Computed values

## Br4I2K2Th (space group I4/mmm)
r2SCAN+rVV10 results
principal EFG component V$_{zz}$ at the Br site: -1.94 ×10²¹ V/m²
EFG asymmetry parameter η at the Br site: 0.17
Br quadrupolar coupling constant C$_{Q}$ (absolute value): 14.5 MHz
highest nuclear quadrupole resonance frequency of bromine: 7.29 MHz

## AuIr2Te4 (space group Fd-3m)
r2SCAN+rVV10 results
principal EFG component V$_{zz}$ at the Te site: 5.21 ×10²¹ V/m²
EFG asymmetry parameter η at the Te site: 0.00

## SrCrHO$_{2}$ (space group P4/mmm, no. 123)
r2SCAN results
principal EFG component V$_{zz}$ at the Sr site: -4.72 ×10²¹ V/m²
EFG asymmetry parameter η at the Sr site: 0.00
Sr quadrupolar coupling constant C$_{Q}$ (absolute value): 34.8 MHz
highest nuclear quadrupole resonance frequency of strontium: 5.80 MHz
principal EFG component V$_{zz}$ at the Cr site: 6.54 ×10²¹ V/m²
EFG asymmetry parameter η at the Cr site: 0.00

## Ti$_{4}$Rh$_{5}$Al (space group P4/mmm, no. 123)
r2SCAN results
principal EFG component V$_{zz}$ at the Al site: -0.64 ×10²¹ V/m²
EFG asymmetry parameter η at the Al site: 0.00
Al quadrupolar coupling constant C$_{Q}$ (absolute value): 2.28 MHz
highest nuclear quadrupole resonance frequency of aluminum: 0.684 MHz

## FeGeO (space group Amm2, no. 38)
r2SCAN results
principal EFG component V$_{zz}$ at the Fe site: 6.58 ×10²¹ V/m²
EFG asymmetry parameter η at the Fe site: 0.48
principal EFG component V$_{zz}$ at the O site: 3.02 ×10²¹ V/m²
EFG asymmetry parameter η at the O site: 0.30
O quadrupolar coupling constant C$_{Q}$ (absolute value): 1.87 MHz
highest nuclear quadrupole resonance frequency of oxygen: 0.552 MHz

## Na$_{2}$MnGe$_{2}$Se$_{6}$ (space group I4/mcm, no. 140)
r2SCAN+rVV10 results
principal EFG component V$_{zz}$ at the Na site: 0.94 ×10²¹ V/m²
EFG asymmetry parameter η at the Na site: 0.00
Na quadrupolar coupling constant C$_{Q}$ (absolute value): 2.37 MHz
highest nuclear quadrupole resonance frequency of sodium: 1.18 MHz
principal EFG component V$_{zz}$ at the Mn site: -2.01 ×10²¹ V/m²
EFG asymmetry parameter η at the Mn site: 0.00

## KTl$_{2}$LaCl$_{6}$ (space group P2$_{1}$/c, no. 14)
r2SCAN+rVV10 results
principal EFG component V$_{zz}$ at the K site: 1.05 ×10²¹ V/m²
EFG asymmetry parameter η at the K site: 0.33
K quadrupolar coupling constant C$_{Q}$ (absolute value): 1.54 MHz
highest nuclear quadrupole resonance frequency of potassium: 0.782 MHz
principal EFG component V$_{zz}$ at the Tl site: 4.69 ×10²¹ V/m²
EFG asymmetry parameter η at the Tl site: 0.60

## Li$_{2}$ZnW$_{2}$O$_{8}$ (space group P$\bar{1}$, no. 2)
r2SCAN results
principal EFG component V$_{zz}$ at the Li site: 0.045 ×10²¹ V/m²
EFG asymmetry parameter η at the Li site: 0.94
Li quadrupolar coupling constant C$_{Q}$ (absolute value): 0.044 MHz
highest nuclear quadrupole resonance frequency of lithium: 0.025 MHz
principal EFG component V$_{zz}$ at the Zn site: -3.50 ×10²¹ V/m²
EFG asymmetry parameter η at the Zn site: 0.68

## C8H2CrN2O5 (space group C2/c)
r2SCAN+rVV10 results
principal EFG component V$_{zz}$ at the Cr site: -0.56 ×10²¹ V/m²
EFG asymmetry parameter η at the Cr site: 0.89
Cr quadrupolar coupling constant C$_{Q}$ (absolute value): 2.05 MHz
highest nuclear quadrupole resonance frequency of chromium: 1.15 MHz

## NaNS$_{2}$O$_{4}$F$_{2}$ (space group P2$_{1}$/c, no. 14)
r2SCAN results
principal EFG component V$_{zz}$ at the Na site: 0.49 ×10²¹ V/m²
EFG asymmetry parameter η at the Na site: 0.95
Na quadrupolar coupling constant C$_{Q}$ (absolute value): 1.22 MHz
highest nuclear quadrupole resonance frequency of sodium: 0.698 MHz
principal EFG component V$_{zz}$ at the N site: 9.18 ×10²¹ V/m²
EFG asymmetry parameter η at the N site: 0.62

## Ba$_{4}$Y$_{2}$Cu$_{7}$O$_{15}$ (space group Cmmm, no. 65)
r2SCAN results
principal EFG component V$_{zz}$ at the Y site: -1.82 ×10²¹ V/m²
EFG asymmetry parameter η at the Y site: 0.30

## HfTi$_{2}$AlC (space group P4/mmm, no. 123)
r2SCAN results
principal EFG component V$_{zz}$ at the C site: 0.33 ×10²¹ V/m²
EFG asymmetry parameter η at the C site: 0.00

## Sb$_{2}$O$_{5}$ (space group Cmmm, no. 65)
r2SCAN results
principal EFG component V$_{zz}$ at the Sb site: -12.7 ×10²¹ V/m²
EFG asymmetry parameter η at the Sb site: 0.67
Sb quadrupolar coupling constant C$_{Q}$ (absolute value): 167 MHz
highest nuclear quadrupole resonance frequency of antimony: 46.8 MHz

## La$_{2}$CuZn (space group P4/mmm, no. 123)
r2SCAN results
principal EFG component V$_{zz}$ at the La site: 0.67 ×10²¹ V/m²
EFG asymmetry parameter η at the La site: 0.63
La quadrupolar coupling constant C$_{Q}$ (absolute value): 3.36 MHz
highest nuclear quadrupole resonance frequency of lanthanum: 0.690 MHz
principal EFG component V$_{zz}$ at the Cu site: 0.41 ×10²¹ V/m²
EFG asymmetry parameter η at the Cu site: 0.00

## CuIn$_{3}$ (space group P2$_{1}$/m, no. 11)
r2SCAN results
principal EFG component V$_{zz}$ at the Cu site: 0.94 ×10²¹ V/m²
EFG asymmetry parameter η at the Cu site: 0.45
Cu quadrupolar coupling constant C$_{Q}$ (absolute value): 5.01 MHz
highest nuclear quadrupole resonance frequency of copper: 2.59 MHz

## Zr$_{4}$In (space group Imma, no. 74)
r2SCAN results
principal EFG component V$_{zz}$ at the In site: -1.21 ×10²¹ V/m²
EFG asymmetry parameter η at the In site: 0.22
In quadrupolar coupling constant C$_{Q}$ (absolute value): 22.7 MHz
highest nuclear quadrupole resonance frequency of indium: 3.76 MHz

## Sc$_{2}$FePt$_{9}$ (space group P4/mmm, no. 123)
r2SCAN results
principal EFG component V$_{zz}$ at the Sc site: 0.01 ×10²¹ V/m²
principal EFG component V$_{zz}$ at the Fe site: -0.47 ×10²¹ V/m²
EFG asymmetry parameter η at the Fe site: 0.00

## VFeP (space group Pnma, no. 62)
r2SCAN results
principal EFG component V$_{zz}$ at the P site: 1.18 ×10²¹ V/m²
EFG asymmetry parameter η at the P site: 0.13

## Ti$_{3}$MnPt$_{12}$ (space group P4/mmm, no. 123)
r2SCAN results
principal EFG component V$_{zz}$ at the Mn site: 1.00 ×10²¹ V/m²
EFG asymmetry parameter η at the Mn site: 0.08
Mn quadrupolar coupling constant C$_{Q}$ (absolute value): 7.95 MHz
highest nuclear quadrupole resonance frequency of manganese: 2.38 MHz

## CaPtAgGa$_{2}$ (space group P4/nmm, no. 129)
r2SCAN results
principal EFG component V$_{zz}$ at the Ca site: 1.99 ×10²¹ V/m²
EFG asymmetry parameter η at the Ca site: 0.00
Ca quadrupolar coupling constant C$_{Q}$ (absolute value): 1.96 MHz
highest nuclear quadrupole resonance frequency of calcium: 0.420 MHz
principal EFG component V$_{zz}$ at the Ag site: 1.27 ×10²¹ V/m²
EFG asymmetry parameter η at the Ag site: 0.00

## TaNb$_{14}$Pt (space group Cmmm, no. 65)
r2SCAN results
principal EFG component V$_{zz}$ at the Ta site: 24.7 ×10²¹ V/m²
EFG asymmetry parameter η at the Ta site: 0.25
Ta quadrupolar coupling constant C$_{Q}$ (absolute value): 1893 MHz
highest nuclear quadrupole resonance frequency of tantalum: 403 MHz

## YInTe$_{2}$ (space group R3m, no. 160)
r2SCAN+rVV10 results
principal EFG component V$_{zz}$ at the Y site: -0.71 ×10²¹ V/m²
EFG asymmetry parameter η at the Y site: 0.00
principal EFG component V$_{zz}$ at the In site: -2.78 ×10²¹ V/m²
EFG asymmetry parameter η at the In site: 0.00
In quadrupolar coupling constant C$_{Q}$ (absolute value): 51.8 MHz
highest nuclear quadrupole resonance frequency of indium: 8.64 MHz

## C$_{6}$H$_{14}$F$_{2}$MoN$_{2}$O$_{4}$ (space group C2/c, no. 15)
r2SCAN+rVV10 results
principal EFG component V$_{zz}$ at the N site: -6.21 ×10²¹ V/m²
EFG asymmetry parameter η at the N site: 0.07
N quadrupolar coupling constant C$_{Q}$ (absolute value): 3.07 MHz
highest nuclear quadrupole resonance frequency of nitrogen: 2.36 MHz
principal EFG component V$_{zz}$ at the Mo site: -8.26 ×10²¹ V/m²
EFG asymmetry parameter η at the Mo site: 0.14

## ScZrAl$_{2}$ (space group Cmmm, no. 65)
r2SCAN results
principal EFG component V$_{zz}$ at the Sc site: -1.40 ×10²¹ V/m²
EFG asymmetry parameter η at the Sc site: 0.14
Sc quadrupolar coupling constant C$_{Q}$ (absolute value): 7.47 MHz
highest nuclear quadrupole resonance frequency of scandium: 1.60 MHz
principal EFG component V$_{zz}$ at the Zr site: -3.90 ×10²¹ V/m²
EFG asymmetry parameter η at the Zr site: 0.12